{"compound": "CoNiAgIr", "space_group": "Pmm2", "method": "r2SCAN+SOC", "average DOS within approximately ±0.2 eV of the Fermi level [states/eV per atom]": 0.902, "max. atomic spin moment ms [Bohr magnetons]": 2.096, "largest single-atom μ_orb (magnitude) [Bohr magnetons]": 0.109}
{"compound": "Pt6TiAl", "space_group": "P4/mmm", "method": "r2SCAN+SOC", "average DOS within approximately ±0.2 eV of the Fermi level [states/eV per atom]": 0.472}
{"compound": "PbCu2Y", "space_group": "Fm-3m", "method": "r²SCAN", "average DOS within approximately ±0.2 eV of the Fermi level [states/eV per atom]": 0.315, "Fermi velocity averaged over the Fermi surface [10⁵ m/s]": 9.081}
{"compound": "Mg2Y3Ag", "space_group": "P4/mmm", "method": "PBEsol+SOC", "average DOS within approximately ±0.2 eV of the Fermi level [states/eV per atom]": 1.072}